DFT results

1. RuSi2 [Cmce, orthorhombic]: DFT-r2SCAN distance to the next valence band 0.33 eV
2. Zr2OS3 [C2/m, monoclinic]: DFT-r2SCAN distance to the next valence band 0.75 eV
3. Rb2PdSb2 [Cmcm, orthorhombic]: r2SCAN+rVV10 distance to the next valence band 0.00 eV
4. Y(SeO3)F [P-1, triclinic]: DFT-r2SCAN distance to the next valence band 0.05 eV
5. skutterudite Sn3Ir2Se3 [R-3]: DFT-r2SCAN distance to the next valence band 0.66 eV
6. Li3PmTb2Se6 [C2/m, monoclinic]: DFT-r2SCAN distance to the next valence band 0.08 eV
7. CsRbMgSn [Amm2, orthorhombic]: DFT-r2SCAN distance to the next valence band 0.15 eV
8. RbPb [I41/acd, tetragonal]: DFT-r2SCAN distance to the next valence band 0.21 eV
9. Ba(IO3)2·H2O [C2/c, monoclinic]: DFT-r2SCAN distance to the next valence band 0.00 eV
10. Li2SeCl6 [R-3, rhombohedral]: r2SCAN+rVV10 distance to the next valence band 0.34 eV
11. C14H24O2 [P21]: r2SCAN+rVV10 distance to the next valence band 0.00 eV
12. clinocervantite (SbO2): DFT-r2SCAN distance to the next valence band 0.37 eV
13. Rb3Ca2PbBr9 [P-3m1, trigonal]: r2SCAN+rVV10 distance to the next valence band 0.24 eV
14. CaYCuS3 [P21/m, monoclinic]: DFT-r2SCAN distance to the next valence band 0.24 eV
15. C10H13ClO2 [P21, monoclinic]: r2SCAN+rVV10 distance to the next valence band 0.00 eV
16. melilite-type Ca2MgGe2O7: DFT-r2SCAN distance to the next valence band 0.00 eV